Calculated properties

Task: estimate the rev-vdW-DF2 result for Ni(NO) adsorbed on the NiSi (010) facet terminated by nickel and silicon (b axis shortest, c axis longest).
Answer: net charge of the adsorbed species by Bader analysis -1.88 e, ΔΦ (after minus before adsorption) at one adsorbate per 1.16 nm² 0.33 eV and highest harmonic vibrational frequency of the adsorbate 752 cm⁻¹